DFT results

[ωB97M-V//PBE0-D3(BJ)] the gas-phase reaction BiH2 → BiH + H (remark: not checked against measurements; spin-orbit coupling is treated only roughly): BDE_298 = 205.5 kJ/mol, ΔG_rxn at 298 K and 1 bar = 180 kJ/mol, ΔG_rxn at 500 K and 1 bar = 161 kJ/mol, ΔG_rxn at 700 K and 1 bar = 143 kJ/mol